Calculated properties

Task: estimate the r2SCAN meta-GGA result for Ga2O3 (space group P63/mmc).
Answer: lowest optical phonon at the zone centre (negative if imaginary) 94.77 cm⁻¹, mean lattice thermal conductivity at 300 K 6.403 W/(m K), lattice thermal conductivity across the c axis at 300 K 6.270 W/(m K), lattice thermal conductivity along the c axis at 300 K 6.668 W/(m K) and mean lattice thermal conductivity at 300 K with a single isotope of each element 6.431 W/(m K)
Experiment gives Ga2O3 (β, C2/m) a thermal conductivity of 0.2 W/(cm K) and a thermal conductivity of 21 W/(m K).

Q: What does SevenNet-0+D3(BJ) (machine-learned potential) give for Cd4 S3 Te2 Zn1 (space group #160)?
A: The shear modulus (Hill average) is 10.67 GPa, the Young's modulus (Hill average) is 29.87 GPa, the elastic constant C11 is 64.10 GPa, the elastic constant C12 is 39.62 GPa, the elastic constant C13 is 39.52 GPa and the elastic constant C33 is 85.76 GPa.